First-principles data

Ba1 O8 V3 [P2₁/m], (001) face, outermost layer O, subsurface Ba, from the bulk band edges | HSE06 | electron affinity χ 2.70 eV
BaLa2FeS5 [I4/mcm], (101) surface, ending in half a plane of S over La, from the bulk band edges | r2SCAN | electron affinity χ 4.03 eV
vacancy-ordered double perovskite Rb2PdCl6 [Fm-3m], (331) surface, ending in 2 Cl over RbCl, from the bulk band edges | r²SCAN+rVV10 | electron affinity χ 6.10 eV
Mg1 O3 Sn2 [Pnma], (101) face, outermost layer Sn, subsurface O, from the bulk band edges | HSE06 | electron affinity χ 3.10 eV
Ba3 P2 [Ia3̄], (332) face, outermost layer Ba, subsurface Ba, half a layer of P, Ba2P2, Ba3 P2 (out of Ba5P2) and Ba, from the bulk band edges | HSE06 | electron affinity χ 1.28 eV
O7 Rb2 U2 [P2₁/c], (001) face, outermost layer half a layer of O, subsurface O and O, from the bulk band edges | r2SCAN | electron affinity χ 3.06 eV
Ca1 P4 [P2₁/c], (102̄) face, outermost layer P, subsurface P and Ca, from the bulk band edges | r2SCAN | electron affinity χ 3.64 eV
CsDyMo2O8 [P2/c], (100) surface, ending in half a plane of Cs over O, from the bulk band edges | r2SCAN (remark: 4f levels left out) | electron affinity χ 1.27 eV
C₁₂H₁₀O₂PbS₂ [P2₁/c], (001) face, outermost layer H, subsurface H (out of HO), half a layer of H₂C₄, O (out of HO), C and C, from the bulk band edges | r²SCAN+rVV10 | electron affinity χ 3.43 eV
C₂₂H₂₀CuN₄O₆ [P1̄], (001) face, outermost layer H (out of CH), subsurface O, H, CN (out of C₂N), C, H, C, C (out of C₂N), H, C (out of CH) and H, from the bulk band edges | HSE06 | electron affinity χ 4.30 eV
anatase (TiO₂), (001) face, outermost layer O, subsurface Ti, from the bulk band edges | HSE06 | electron affinity χ 4.27 eV [experiment: TiO2 (anatase, I41/amd): electron affinity = 3.9 eV]
ordered Hf₀.₅Zr₀.₅O₂ [P4̄m2], (101) face, outermost layer O, subsurface O and HfZr, from the bulk band edges | HSE06 | electron affinity χ 2.25 eV
CdZnTe2 [P-4m2], (100) surface, ending in ZnTe over CdTe, from the bulk band edges | HSE06 | electron affinity χ 3.86 eV
ordered AgAlTe₁.₅Se₀.₅ [C2], (110) face, outermost layer Te, subsurface Al, Te and Al, from the bulk band edges | r²SCAN+rVV10 | electron affinity χ 3.97 eV
Gd2W4O15 [P-1], (001) surface, ending in 2 O over 2 W, from the bulk band edges | HSE06 | electron affinity χ 5.19 eV
huntite-type YAl₃(BO₃)₄, (112̄3) face, outermost layer O, subsurface 2 O, from the bulk band edges | HSE06 | electron affinity χ 1.13 eV
Cu4 Ni1 S7 Si2 [P1], (1̄11) face, outermost layer S, subsurface Cu and S, from the bulk band edges | r2SCAN | electron affinity χ 5.55 eV
F6 Mg1 Sn2 [P2₁/c], (010) face, outermost layer F, subsurface F and SnF, from the bulk band edges | HSE06 | electron affinity χ 2.30 eV
Cu1 S1 Se2 Sr1 Y1 [Cmcm], (001) face, outermost layer half a layer of SrCuS, subsurface Se, from the bulk band edges | HSE06 | electron affinity χ 3.25 eV
Ba1 Cu2 Ge1 S4 [P3₁21], (101̄0) face, outermost layer S, subsurface S and BaCu, from the bulk band edges | r2SCAN | electron affinity χ 3.15 eV
AlPO4·2H2O [P21/c], (010) surface, ending in H over O and OH, from the bulk band edges | r2SCAN | electron affinity χ 1.44 eV
K2SnBr6 [P4/mnc], (101) surface, ending in Br over KBr, from the bulk band edges | HSE06 | electron affinity χ 4.62 eV
Ge1 Te6 Ti1 [C2/m], (100) face, outermost layer 2 Te, subsurface 2 Te and Te, from the bulk band edges | HSE06 | electron affinity χ 4.39 eV
Ca1 Mg1 P1 Sb1 Sr1 [Cmc2₁], (010) face, outermost layer Sr, subsurface P, from the bulk band edges | r²SCAN+rVV10 | electron affinity χ 1.35 eV